First-principles data

Within r2SCAN meta-GGA, RuTi2SrSb (P4/nmm, no. 129) is found to have a volume of 22.4 Å³ per atom.